Within PBEsol, a Cr atom occupying a Ru lattice site in RuAl$_{6}$ in Cmcm, #63 (1 in 4) is found to have a density of states within about 0.4 eV of the Fermi level of 0.285 states/eV per atom. Neutral Zn on the Ti site (11-fold site) in Ti$_{6}$ZnTe$_{2}$ in P$\bar{6}$2m, #189 (27-atom cell) was studied in r²SCAN, where its density of states within about 0.4 eV of the Fermi level equals 0.735 states/eV per atom. La$_{2}$Ir$_{2}$Cu in C2/m, #12 was studied in r2SCAN+SOC, where its density of states within about 0.4 eV of the Fermi level equals 0.592 states/eV per atom. Within WC, Zn substituting for Co (site 4 of 5) in RhCo4 in P-6m2 (12.5% Zn) is found to have a density of states within about 0.4 eV of the Fermi level of 1.046 states/eV per atom, a spin polarisation near the Fermi level of -27.00 %, a net spin moment of the cell of 12.38 μB and a largest spin moment on one atom of 1.849 μB. Within AM05, V2NbTa2C5 in R3m is found to have a density of states within about 0.4 eV of the Fermi level of 0.453 states/eV per atom. Within vdW-DF3-opt2, a neutral F interstitial in Zr3TiTe8 in C2/m (24-atom cell) is found to have a density of states within about 0.4 eV of the Fermi level of 0.355 states/eV per atom. A Ni atom occupying a Pd lattice site in Pd$_{2}$B in Pnnm, #58 (12.5% Ni) was studied in HSE06, where its density of states within about 0.4 eV of the Fermi level equals 0.214 states/eV per atom. Within LDA, Sn$_{5}$Te$_{7}$ in P$\bar{3}$m1, #164 is found to have a density of states within about 0.4 eV of the Fermi level of 0.501 states/eV per atom, a shear modulus (Hill average) of 9.54 GPa, a Young's modulus (Hill average) of 26.71 GPa, an elastic constant C11 of 63.79 GPa, an elastic constant C12 of 37.46 GPa and an elastic constant C13 of 39.64 GPa. Neutral Pd on the Ga site in Nb$_{6}$PdGa in Pm$\bar{3}$, #200 (32-atom cell) was studied in HSE06, where its density of states within about 0.4 eV of the Fermi level equals 0.908 states/eV per atom. Within PBEsol, Ti2Mo3Si4 in P21/c is found to have a density of states within about 0.4 eV of the Fermi level of 0.701 states/eV per atom, a shear modulus (Hill average) of 92.50 GPa, a Young's modulus (Hill average) of 240.5 GPa, a Poisson's ratio (Hill average) of 0.300, a longitudinal speed of sound in a polycrystal of 7.153 km/s and a transverse speed of sound in a polycrystal of 3.823 km/s. Ru$_{3}$Ir$_{2}$Cu$_{2}$Al$_{3}$ in P$\bar{1}$, #2 was studied in PBEsol, where its density of states within about 0.4 eV of the Fermi level equals 0.887 states/eV per atom. Within PBEsol, a neutral Ge vacancy in Nb2BGe in P63/mmc (32-atom cell) (remark: doubtful) is found to have a density of states within about 0.4 eV of the Fermi level of 0.513 states/eV per atom.